First-principles data

| Compound | Space group | Method | Volume per atom [Å³/atom] |
|---|---|---|---|
| LiRh$_{2}$P$_{2}$ (lithium rhodium phosphide) | P$\bar{4}$m2 | r2SCAN meta-GGA | 18 |